Computed values

Formula & Symmetry & Case & Method & D(E) averaged from about 0.4 eV below to about 0.4 eV above E$_{F}$ [states/eV per atom] \\
\hline
Hf$_{2}$Ta$_{2}$NbC$_{5}$ & No. 139 & - & MS-PBEl & 0.285 \\
Nb$_{3}$S$_{4}$ & No. 176 & substitutional bromine impurity at the sulfur site (Br$_{S}$) (6-fold site), Br doping level: 4.17% & r2SCAN+rVV10+SOC & 0.406 \\